At the SevenNet-0 (machine-learned potential) level, ZrMoC<sub>2</sub> (R3m) shows an atomic volume of 11.9 A^3/atom.

At the PBEsol level, NbCoPdSi<sub>2</sub> (I-4m2) (remark: without LO-TO splitting) shows a highest phonon wavenumber at q = 0 (without LO–TO splitting) of 558 1/cm.

According to LC-ωPBE, ordered Hg<sub>0.5</sub>Zn<sub>0.5</sub>Te (P3m1) has a computed lowest direct bandgap of 5.088 eV.

According to LDA, NbGe<sub>2</sub> (I4/mmm) has an E<sub>f</sub> of -0.37 eV atom⁻¹. When NbGe2 (P6222) is measured, the formation enthalpy is -20.8 kcal/mol (298 K).

At the vdW-DF-cx level, SrCaAlNbO6 (F-43m) shows a transverse sound velocity v<sub>t</sub> of the polycrystalline aggregate of 4.886 km/s and a Debye temperature from elastic constants of 711.7 K.

According to evGW@r²SCAN, Li<sub>2</sub>HgSe<sub>2</sub> (I4/mmm) has a computed lowest direct bandgap of 2.054 eV.

According to r2SCAN, In (I4/mmm) (+1% uniaxial strain along [001]) has a phonon contribution to the basal-plane electrical resistivity at room temperature of 9.695 uOhm cm, a phonon-limited resistivity along the c axis at room temperature of 9.722 uOhm cm, an electron-phonon coupling constant λ of 1.105 and a mean free path of electrons at room temperature of 8.052 nm. In experiments on unstrained In (I4/mmm), the resistivity is 8.33 μΩ cm (in the basal plane, 298 K) and the electron–phonon coupling constant is 0.8 (recommended thermodynamic lambda). In experiments on unstrained In (tetragonal, I4/mmm), the resistivity is 8 μΩ cm (single crystal, along c, 298 K).

At the rVV10 level, ZrPt<sub>2</sub>S<sub>2</sub>Se<sub>4</sub> (P3m1) shows an electronic DOS in a window of about ±0.2 eV centered on the Fermi energy of 0.142 states/eV per atom.

According to r²SCAN+D3(BJ)+SOC, SrMgAgSn<sub>2</sub> (I-4m2) has an atomic volume of 25.9 A^3/atom.

According to optB86b-vdW, MoSi2-type Ti2Pd (I4/mmm) (remark: without LO-TO splitting) has a highest phonon wavenumber at q = 0 (without LO–TO splitting) of 312 1/cm.

According to WC, LaInF6 (Fm-3m) (-1% biaxial strain in the (001) plane) has a computed bandgap of 6.20 eV.

According to r2SCAN, tetragonal HfO<sub>2</sub> (+2% uniaxial strain along [110]) has a computed lowest direct bandgap of 5.174 eV. In the lab, unstrained HfO2 (phase not stated) shows a smallest direct gap of 5.9 eV.

At the r2SCAN level, KIn<sub>2</sub>Cu<sub>3</sub>P<sub>2</sub> (R-3m) shows an E<sub>f</sub> of -0.09 eV atom⁻¹.

At the PBEsol level, LiScSn<sub>2</sub>O<sub>6</sub> (R3) (+2.4% uniaxial strain along [0001]) shows a lowest zone-centre optic mode frequency (negative when imaginary) of 155.9 1/cm.

According to HSE06, AgSeO4 (P-1) (remark: doubtful: it relaxed to a cell whose proportions differ from the given one's by over 8%) has a lowest zone-centre optic mode frequency (negative when imaginary) of 29.81 1/cm.

At the PBEsol level, V2MnRu2Ir (I4/mmm) (remark: not the ground state) shows an atomic volume of 13.3 A^3/atom.

At the MACE-MPA-0 (machine-learned potential) level, MgNiO2 (I41/amd) (+2% biaxial strain in the (001) plane, other dimensions held) (remark: not the ground state; without LO-TO splitting) shows a highest phonon wavenumber at q = 0 (without LO–TO splitting) of 422 1/cm.

At the HSE06 level, PdAu<sub>2</sub>In<sub>4</sub> (R-3m) shows an electronic DOS in a window of about ±0.2 eV centered on the Fermi energy of 0.365 states/eV per atom.

According to PET-MAD-S 1.6+D3(BJ) (machine-learned potential), NaAgPtF<sub>6</sub> (P312) has a shear modulus (VRH average) of 10.22 GPa, an E<sub>Hill</sub> of 27.84 GPa, an elastic stiffness c11 of 61.70 GPa, an elastic stiffness c12 of 42.48 GPa, an elastic stiffness c13 of 20.58 GPa and an elastic stiffness c33 of 36.37 GPa.

According to HISS, Au6LiAgZn4 (I4/mmm, No. 139) has a computed bandgap of 0.00 eV.

According to r²SCAN+rVV10, Cr6S (P-31m) has an atomic volume of 12.1 A^3/atom.

According to r2SCAN, BeCdZn<sub>2</sub>S<sub>4</sub> (R3m) (-1.5% biaxial strain in the (0001) plane) has a cell parameter a of 3.731 Å, a c of 38.20 Å, a ρ of 4.115 g/cc, an average nearest-neighbor distance of 2.264 Å, a min. S–1NN distance of 2.081 Å and a maximum first-shell bond length around sulfur of 2.501 Å.

At the r2SCAN level, ordered CoPSe<sub>0.25</sub>S<sub>0.75</sub> (R3) shows an E<sub>f</sub> of -0.57 eV atom⁻¹.

At the r²SCAN+SOC level, Y3Au2Zn (P4/mmm) shows an electronic DOS in a window of about ±0.4 eV centered on the Fermi energy of 0.609 states/eV per atom.

At the SOGGA level, AgCuO<sub>2</sub> (C2/m) shows an electronic DOS in a window of about ±0.2 eV centered on the Fermi energy of 0.347 states/eV per atom, a ⟨v<sub>F</sub>⟩ of 2.384 10⁵ m/s, an isotropically averaged Drude plasma energy of 2.298 eV and a (ρλ)_avg over directions of 28.68 10⁻¹⁶ Ω m².

At the MS-PBEl level, BaRh2Zn (R-3m) shows an E<sub>f</sub> of -0.27 eV atom⁻¹.

According to HSE06, K2NiF4-type Rb<sub>2</sub>MgF<sub>4</sub> (+3% uniaxial strain along [100], other dimensions held) has a computed lowest direct bandgap of 8.420 eV, a strain energy E<sub>s</sub> of 3.395 meV atom⁻¹ and a uniaxial tensile stress (negative in compression) of 2.082 GPa.

According to PBEsol, SrAg<sub>2</sub>P<sub>4</sub> (I4/mmm) has a lowest zone-centre optic mode frequency (negative when imaginary) of 36.35 1/cm.

According to HSE06, ordered Cd<sub>0.2</sub>Zn<sub>0.8</sub>O (C2/m) has an E<sub>f</sub> of -1.30 eV atom⁻¹.

At the MACE-MPA-0 (machine-learned potential) level, ZrRuCo<sub>2</sub>C (P4/mmm) shows a highest phonon frequency at q = 0 for the cell used in the calculation of 620.9 1/cm.

According to r²SCAN+SOC, In<sub>4</sub>NPAs<sub>2</sub> (P3m1) has a computed bandgap of 0.00 eV.

At the SCAN level, Ti4PN2S (P-6m2) shows an electronic DOS in a window of about ±0.2 eV centered on the Fermi energy of 0.390 states/eV per atom.